Computed values

| formula | space group | system | theory | ionisation energy [eV] |
|---|---|---|---|---|
| orthorhombic HfSnO4(100) surface | Cmmm, no. 65 | 13.6 Å thick | DFT-PBEsol | 7.53 |
| tetragonal Cd2ZnS2Se(100) surface | I-4m2, no. 119 | 6.1 Å thick | rev-vdW-DF2 | 5.71 |
| Be3ZnSTeSe2 | Cm | (010) surface, 3.8 Å film | DFT-PBEsol | 5.57 |
| monoclinic ScCu3In2O6(010) surface | C2/m, no. 12 | 9.8 Å thick | PBE+U | 4.49 |
| 1T-tin diselenide | P-3m1, no. 164 | isolated sheet, N = 2 layers | HSEsol | 6.51 |
| Si3H | - | isolated sheet | TPSS | 4.69 |
| tetragonal BaAl2Te4(100) surface | I422, no. 97 | 12.7 Å thick | DFT-PBEsol | 5.42 |
| Ge2Sb2Se5 | P-3m1 | sheet, 2 layers | HSE06@PBE | 5.07 |
| orthorhombic LuScAlN3(010) surface | Imm2, no. 44 | 9.0 Å thick | DFT-PBE | 3.50 |
| hexagonal TiSiC2(10-10) surface | P63mc, no. 186 | 13.8 Å thick | AM05 | 3.32 |
| orthorhombic TiPtSiGe(100) surface | Pmn21, no. 31 | 3.6 Å thick | DFT-PBEsol | 4.12 |
| CaCd2C3N6 | C2/m | (010) surface, 16.0 Å film | PBE0@PBE | 6.41 |